First-principles data

formula, space group, case, method, remark, calculated band gap [eV], experiment
cubic TiCuNiAl, F-43m, -, PBEsol, -, 0.0, -
monoclinic TiV2Se6, C2/m, "atomically thin sheet, 1 ML", HISS, -, 0.0, -
tetragonal CoNi2Ir, P4/mmm, -, LDA, -, 0.0, -
CaPtAl2, R3m, -, PBEsol, -, 0.0, -
tetragonal Ag2TeI4, I4/m, -, optB88-vdW, -, 1.6, -
NaOsOCl4, C2/m, "sheet, 1 layer", v2-sregTM, -, 0.0, -
ZrTiC, C2/m, -, SOGGA, -, 0.0, -
LiSrBi, Pnma, "(100) surface, 12.1 Å film", HSE06, "doubtful: the cells may differ in a second way, such as a distortion that only some of them made, so their differences needn't come from the stated change", 0.9, -
orthorhombic MgZnS2(110) surface, Pmn2_1, t_film = 10.1 Å, HSE06, -, 3.9, -
orthorhombic SrBF5, Amm2, -, HSE06, -, 9.1, -
monoclinic TiTaNb3, C2/m, -, HSE06, -, 0.0, -
cubic ScRhCuAl, F-43m, -, HISS, -, 0.0, -
monoclinic iron(II) niobate(001) surface, C2/m, t_film = 11.9 Å, PBEsol, -, 0.0, "bulk FeNb2O6 (columbite, Pbcn): optical gap = 2.08 eV (Fe2+ to Nb5+ charge-transfer transition)"
monoclinic Bi3GaO6(001) surface, P2_1/c, t_film = 16.2 Å, HSE06, -, 3.0, -
BaMg2AgZn, I4mm, "(100) surface, 9.1 Å film", r²SCAN+SOC, -, 0.0, -
hexagonal W3MoC4(11-20) surface, P-6m2, t_film = 7.2 Å, HSE06, -, 0.0, -
monoclinic CaCdC4N4S4, C2, -, HSE06, -, 3.9, -
monoclinic K4AuCuAsP, Cm, -, DD-RSH-CAM, -, 2.1, -
trigonal Ti5V7, P-3m1, -, HSE12s, -, 0.0, -
BaPtGa3, I4mm, "(100) surface, 8.9 Å film", HSE06, -, 0.0, -
orthorhombic OsGa2(001) surface, Fddd, t_film = 4.3 Å, HISS, -, 0.0, -
tetragonal IrPtSn4, P4/mmm, -, SCAN+rVV10, -, 0.0, -
orthorhombic NiAgIn2(010) surface, Imm2, t_film = 10.8 Å, r²SCAN+rVV10, -, 0.0, -
orthorhombic aluminum oxychloride, Pca2_1, -, rVV10, -, 3.8, -